First-principles data

When Al$_{3}$NiTi$_{2}$ (space group R$\bar{3}$m, rhombohedral) is calculated with DFT (PBEsol) (remark: without LO-TO splitting), the highest optical phonon frequency at Γ is 541 cm⁻¹. We ran PET-OMat-S+D3(BJ) (machine-learned potential) on SnHg$_{4}$Te$_{4}$Se (space group Cm, monoclinic) (remark: without LO-TO splitting) and found that its highest optical phonon frequency at Γ is 161 cm⁻¹. We ran DFT (PBEsol) on Ba2ScNbO6 (space group Amm2) (-4.5% biaxial strain in the (010) plane) (remark: without LO-TO splitting) and found that its highest optical phonon frequency at Γ is 860 cm⁻¹. When MnSrSeO$_{6}$ (space group P312, trigonal) is calculated with MACE-MPA-0+D3(BJ) (machine-learned potential) (remark: without LO-TO splitting), the highest optical phonon frequency at Γ is 651 cm⁻¹. We ran SevenNet-l3i5 (machine-learned potential) on Ga$_{3}$Ag$_{2}$Ba (space group P6/mmm, hexagonal) (remark: without LO-TO splitting) and found that its highest optical phonon frequency at Γ is 137 cm⁻¹. When Cu$_{4}$TiMg (space group F$\bar{4}$3m, cubic) is calculated with PET-OMAD-S (machine-learned potential) (remark: without LO-TO splitting), the highest optical phonon frequency at Γ is 345 cm⁻¹. We ran PET-OMat-S (machine-learned potential) on ZnRu$_{4}$Ta$_{3}$ (space group R$\bar{3}$m, rhombohedral) (remark: without LO-TO splitting) and found that its highest optical phonon frequency at Γ is 202 cm⁻¹. We ran PET-OMAD-S (machine-learned potential) on Nb$_{3}$Ru$_{4}$C$_{6}$ (space group R$\bar{3}$m, rhombohedral) (remark: without LO-TO splitting) and found that its highest optical phonon frequency at Γ is 684 cm⁻¹. When Al$_{5}$Cu$_{2}$Ni$_{2}$Pt (space group P4mm, tetragonal) is calculated with PET-OMat-S (machine-learned potential) (remark: without LO-TO splitting), the highest optical phonon frequency at Γ is 367 cm⁻¹. We ran HSE06 hybrid DFT on WNb$_{6}$Si (space group Pm$\bar{3}$, cubic) (remark: without LO-TO splitting) and found that its highest optical phonon frequency at Γ is 261 cm⁻¹. We ran PET-OMat-S (machine-learned potential) on TlKGe$_{2}$H$_{6}$ (space group Pm, monoclinic) (remark: without LO-TO splitting) and found that its highest optical phonon frequency at Γ is 1748 cm⁻¹. When ordered MgCd$_{0.25}$Hg$_{0.75}$LaIn (space group P$\bar{4}$3m, cubic) is calculated with HSE06 hybrid DFT (remark: without LO-TO splitting), the highest optical phonon frequency at Γ is 175 cm⁻¹. We ran r2SCAN meta-GGA on MgCoPb (space group P4/nmm) (remark: without LO-TO splitting) and found that its highest optical phonon frequency at Γ is 262 cm⁻¹. When LaKAs (space group Imm2, orthorhombic) is calculated with PET-OMat-S (machine-learned potential) (remark: without LO-TO splitting), the highest optical phonon frequency at Γ is 174 cm⁻¹. We ran PET-MAD-S 1.6 (machine-learned potential) on Ta$_{3}$HfC$_{2}$ (space group C2/m, monoclinic) (remark: without LO-TO splitting) and found that its highest optical phonon frequency at Γ is 664 cm⁻¹. When ScGa3Al3Sb7 (space group R3m) is calculated with PET-OMat-S+D3(BJ) (machine-learned potential) (remark: without LO-TO splitting), the highest optical phonon frequency at Γ is 329 cm⁻¹.